When FePd3 intermetallic (#166) is calculated with HISS, the magnetization M is 1.1 Bohr magnetons per atom. Measurements on FePd3 (Cu3Au type, Pm-3m) find a saturation moment per atom of 1 μB (approximate value).
We ran GGA-PBEsol on CoMn (Pm-3m) and found that its magnetization M is 2.0 Bohr magnetons per atom.
When kutnahorite (C2CaMnO6) is calculated with HLE17, the magnetization M is 0.5 Bohr magnetons per atom.
We ran r2SCAN+rVV10 on Hf2CrMn3 intermetallic (#166) (+0.75% axial strain in the [1-100] direction) (remark: doubtful) and found that its magnetization M is 0.6 Bohr magnetons per atom.
When Hf2Cu3Ga intermetallic (#166) is calculated with HSE, the magnetization M is 0.4 Bohr magnetons per atom.
We ran GGA-PBEsol on MnAlPb intermetallic (#107) and found that its magnetization M is 1.0 Bohr magnetons per atom.
We ran HSE on Fe3GaSi2 (P6/mmm) (+1.6% biaxial strain in the (0001) plane) and found that its magnetization M is 0.0 Bohr magnetons per atom.
We ran LDA on YNiGe (yttrium nickel germanide) (#194) (same cell size and shape as YNiSi) and found that its magnetization M is 0.0 Bohr magnetons per atom.
We ran M06-SX on Rb2MnI4 (rubidium manganese iodide) (#139) and found that its magnetization M is 0.0 Bohr magnetons per atom.
When EuCa3Zn2 intermetallic (#99) is calculated with PBEsol+U+SOC, the magnetization M is 1.2 Bohr magnetons per atom.
We ran PBEsol+SOC on Fe2Co3Ge (iron cobalt germanide) (#164) (-2% axial strain in the [0001] direction) and found that its magnetization M is 1.7 Bohr magnetons per atom.
We ran TM on NdTaSbO (P4/nmm) and found that its magnetization M is 0.7 Bohr magnetons per atom.
When Cs2SrMnBr6 (cesium strontium manganese bromide) (#164) is calculated with MGGAC, the magnetization M is 0.5 Bohr magnetons per atom.
We ran GGA-PBEsol on Co2AgGa2 (P-3m1) and found that its magnetization M is 0.1 Bohr magnetons per atom.
When Mn2PtGe (P4/mmm) (-3.6% uniaxial strain along [100], other dimensions held) is calculated with HSE, the magnetization M is 2.1 Bohr magnetons per atom.
We ran LDA on OsAlO4 (osmium aluminum oxide) (#14) and found that its magnetization M is 0.1 Bohr magnetons per atom.
We ran HSE on Sr2VWO6 (strontium vanadium tungsten oxide) (#225) (remark: not the ground state) and found that its magnetization M is 0.3 Bohr magnetons per atom.
When MnIrCoGe (F-43m) (at 6 GPa) is calculated with LDA, the magnetization M is 1.3 Bohr magnetons per atom.
When La2FeAlO6 (lanthanum iron aluminum oxide) (#87) (under biaxial strain of +1.5% in the (001) plane) is calculated with r²SCAN (remark: not the ground state; doubtful: two programs disagree under PBEsol), the magnetization M is 0.5 Bohr magnetons per atom.
When PbMn2I6 (lead manganese iodide) (#12) is calculated with PBEsol0, the magnetization M is 1.1 Bohr magnetons per atom.
When HfCo2Cu intermetallic (#123) is calculated with LDA, the magnetization M is 0.1 Bohr magnetons per atom.
When TiCoNi intermetallic (#74) is calculated with GGA-PBEsol, the magnetization M is 0.0 Bohr magnetons per atom.
We ran TPSS on NiWO4 (nickel tungsten oxide) (#13) (remark: not the ground state) and found that its magnetization M is 0.3 Bohr magnetons per atom.
We ran LDA on Mn2Al2Ge (manganese aluminum germanide) (#164) and found that its magnetization M is 0.7 Bohr magnetons per atom.
When MnNiCu2 intermetallic (#139) is calculated with HSE, the magnetization M is 1.2 Bohr magnetons per atom.
We ran LDA on CoPtCu10 intermetallic (#12) (at 3 gigapascals) and found that its magnetization M is 0.1 Bohr magnetons per atom.
We ran HSE on TiAg2 (Cmcm) (remark: not the ground state) and found that its magnetization M is 0.3 Bohr magnetons per atom.
When Cr2La2O3Se2 (#139) (same cell size and shape as La2Cr2O3S2) is calculated with GGA-PBEsol, the magnetization M is 0.4 Bohr magnetons per atom.
When MnZrF6 (manganese zirconium fluoride) (#148) is calculated with BLYP, the magnetization M is 0.6 Bohr magnetons per atom.
When NiSiO3 (R-3) (-0.75% uniaxial strain along [0001]) is calculated with TASK, the magnetization M is 0.4 Bohr magnetons per atom.
We ran r2SCAN+rVV10 on AgNiZn2 (P4/mmm) (on the lattice of RhNiZn2) and found that its magnetization M is 0.0 Bohr magnetons per atom.
When Sc2Mn2Ni3Rh intermetallic (#69) is calculated with GGA-PBEsol, the magnetization M is 1.0 Bohr magnetons per atom.